Simulation summary

francium thallium chloride Fr$_2$Tl$_3$Cl$_5$ (C2/m) | r2SCAN+rVV10 | heat of formation -1.6 eV atom⁻¹
Li3Mg2SbO6 (C2/m) | r2SCAN with spin–orbit coupling | r2SCAN band gap with spin-orbit coupling 4.67 eV
gadolinium hafnium oxide Gd$_2$HfO$_5$ (C2/c) | DFT-r2SCAN | electron occupation of the 2p subshell per oxygen atom 4.9 | occupied O 2p band center relative to the valence band maximum -1.71 eV
lithium iron iodide Li$_2$FeI$_4$ (P$\bar{4}$2m) | r2SCAN+U+rVV10 | ΔE$_{hull}$ 30 meV per atom | crystallographic density D$_x$ 3.97 g/cc | heat of formation with spin-orbit effects included -0.919 eV atom⁻¹
Hf-Ni-Rh-Cu compound HfNiRhCu (Pmmm) | DFT-r2SCAN | heat of formation -0.6 eV atom⁻¹
Y$_4$CuTeSe$_2$ (P2/m) | r2SCAN+rVV10 | elastic stiffness constant C$_{44}$ 54.0 GPa | elastic stiffness constant C$_{55}$ 53.8 GPa | elastic stiffness constant C$_{66}$ 34.3 GPa | elastic stiffness constant C$_{15}$ -18.8 GPa | elastic stiffness constant C$_{25}$ 25.1 GPa | elastic stiffness constant C$_{35}$ -2.6 GPa
Eu-Ag compound Eu$_3$Ag$_2$ (P4/mbm) | DFT-r2SCAN | average net Bader charge per Eu atom 0.93 e | average net Bader charge per Ag atom -1.39 e
calcium phosphide (Ca$_3$P$_2$) (Ia$\bar{3}$) | DFT-r2SCAN | non-SOC r2SCAN band gap 2.23 eV
Zr2TiNi4Sb4 (Pm) | DFT-r2SCAN | Fermi-level DOS projected onto Zr 4d orbitals (per eV per Zr atom) 0.60 | Fermi-level DOS projected onto Ti 3d orbitals (per eV per Ti atom) 0.79 | Fermi-level DOS projected onto Ni 3d orbitals (per eV per Ni atom) 0.37 | Fermi-level DOS projected onto Sb 5s orbitals (per eV per Sb atom) 0.011 | Fermi-level DOS projected onto Sb 5p orbitals (per eV per Sb atom) 0.15
Sr-Pt-Au compound Sr$_8$Pt$_2$Au (C2/m) | DFT-r2SCAN | worst-axis ρ$_{0λ}$ 41.1 ×10⁻¹⁶ Ω m²
La-Ag-Zn-Ga compound La$_2$AgZn$_3$Ga$_4$ (P$\bar{4}$m2) | DFT-r2SCAN | average net Bader charge per La atom 1.49 e | average net Bader charge per Ag atom -0.61 e | average net Bader charge per Zn atom -0.30 e | average net Bader charge per Ga atom -0.37 e
Zr-Cr-Pt compound ZrCrPt$_{14}$ (P4/mmm) | DFT-r2SCAN | average net Bader charge per Zr atom 1.94 e | average net Bader charge per Cr atom 1.22 e | average net Bader charge per Pt atom -0.23 e
V-Cr-Mn-Ir compound VCrMnIr (F$\bar{4}$3m) | DFT-r2SCAN | local magnetic moment on V 1.32 μB | local magnetic moment on Cr -2.34 μB | local magnetic moment on Mn 3.68 μB | local magnetic moment on Ir 0.19 μB
LaSbTe (I4/mmm) | r2SCAN+rVV10 | DOS at the Fermi level (SOC included) 0.20 per eV per atom
Y-Ni-Ga compound Y$_2$NiGa$_8$ (P4/mmm) | DFT-r2SCAN | Fermi-level DOS projected onto Y 4d orbitals (per eV per Y atom) 0.38 | Fermi-level DOS projected onto Ni 3d orbitals (per eV per Ni atom) 0.37 | Fermi-level DOS projected onto Ga 4s orbitals (per eV per Ga atom) 0.069 | Fermi-level DOS projected onto Ga 4p orbitals (per eV per Ga atom) 0.21
Ba-Sr-Ca-In compound BaSrCa$_2$In$_2$ (P$\bar{3}$m1) | DFT-r2SCAN | elastic stiffness constant C$_{11}$ 51.0 GPa | elastic stiffness constant C$_{12}$ 20.5 GPa | elastic stiffness constant C$_{13}$ 11.3 GPa | elastic stiffness constant C$_{33}$ 18.1 GPa | elastic stiffness constant C$_{44}$ 11.9 GPa | elastic stiffness constant C$_{14}$ -0.6 GPa